DFT results

An O atom (bonded to 2 Ga and 2 Zn; 3.67 Å from the defect) at an O vacancy (charge 0; the missing O was bonded to 2 Ga and 2 Zn; nearest metals Ga at 1.5 Å, Ga at 1.7 Å, Zn at 2.5 Å, Zn at 2.6 Å and Ga at 3.3 Å) in amorphous gallium-zinc oxide (5:1 Ga:Zn) was studied in r2SCAN meta-GGA (remark: not checked against measurements; a learned potential made the glass; with the core hole its sign may differ), where its initial-state oxygen 1s core-electron binding energy minus its mean value in the film without defects equals 0.26 eV and its O 1s BE shift (initial state only, same atom, defective minus pristine) equals -0.12 eV.

Within r2SCAN meta-GGA, antipolar Pbca HfO2 co-doped with 6.25% Al and 6.25% Y on the cation sublattice and charge-compensated by 3.12% vacancies on the O sublattice (stress-free, one quasi-random Hf28Al2Y2O62 cell) (remark: not checked against measurements) is found to have a calculated E_g (counting any defect levels) of 4.6 eV.

a supported Ni_6 cluster on bare GaN(10-10) (unreacted with the surface) was studied in HSE06+D3(BJ)//r2SCAN+rVV10 (remark: the same calculation in r2SCAN+rVV10 missed its lab check; the program warned about an electronic state; the flat form isn't level), where its energy of the heaped or upright form less the flat-lying form equals 0.22 eV.

Within r2SCAN with half a core hole, an O atom (neighbours Ga at 1.86 Å (which has 4 O), Zn at 1.99 Å (4 O), In at 2.14 Å (6 O); 2.71 Å from the defect) at an O vacancy (charge 0; the missing O was bonded to 3 In and 1 Zn; nearest metals In at 1.5 Å, In at 2.0 Å, In at 2.4 Å, Zn at 2.5 Å and Zn at 3.1 Å) in non-crystalline InGaZnO4 (remark: such values missed their lab check; a learned potential made the glass) is found to have an O K-edge XAS onset shift vs. the same atom in the defect-free structure of -0.15 eV and an E_centroid(with defect) − E_centroid(without defect) for the same atom's O K-edge absorption of -0.21 eV.

Within r2SCAN meta-GGA, an O atom (bonded to 2 In and 1 Ga; 2.90 Å from the defect) at interstitial H (charge -1; as H on metal; nearest metals In at 1.7 Å, Ga at 2.5 Å, Ga at 2.6 Å, Ga at 3.3 Å and Ga at 3.3 Å) in In-Ga-Zn oxide (amorphous, 2:2:1 metal atomic ratio) (remark: such values missed their lab check; a learned potential made the glass; the structure isn't a minimum in HSE06; usually not the lowest form at this charge) is found to have a ¹⁷O QCC (C_Q) of 5.22 MHz and a quadrupolar asymmetry parameter η_Q of 0.08.

Within vdW-DF2, HCl/Cu(110), clean surface (coverage 0.93 per nm², reacted: split into Cl (on Cu) and H (on Cu), 1 Cl-H bond opened) (remark: the same calculation in r2SCAN+rVV10 missed its lab check; other products may be lower) is found to have an energy change on reactive adsorption of the gas-phase molecule (negative if exothermic) of -1.26 eV.

gaseous TaHCl3 (name: trichlorohydridotantalum) was studied in ωB97X-D3(BJ), where its Ta partial atomic charge (Hirshfeld) equals 0.52 e, its H partial atomic charge (Hirshfeld) equals -0.12 e, its lowest Hirshfeld partial charge on any Cl atom equals -0.16 e, its maximum Hirshfeld atomic charge q_max(Cl) equals -0.12 e, its Hirshfeld N_α − N_β for the Ta atom equals 0.83 and its Hirshfeld N_α − N_β for the H atom equals 0.02.

gaseous RuCl3Br⁻ (anion of: bromotrichlororuthenium) was studied in ωB97M-V//ωB97X-D3(BJ), where its ground-state spin multiplicity (2S + 1) equals 4.